We ran PBE+D3(BJ) on trigonal Se (space group P3221) (-1% biaxial strain in the (11-20) plane) (remark: without LO-TO splitting) and found that its highest phonon wavenumber at q = 0 (without LO–TO splitting) is 206 1/cm. Measurements on unstrained Se (trigonal, P3121) find a highest zone-centre phonon of 237 cm⁻¹ (A1 mode, Raman scattering). We ran AM05 on L12 TiPt3 (space group Pm-3m) (+2.4% biaxial strain in the (001) plane) (remark: doubtful: the differences between the cells may be largely numerical noise or rounding; without LO-TO splitting) and found that its highest phonon wavenumber at q = 0 (without LO–TO splitting) is 190 1/cm.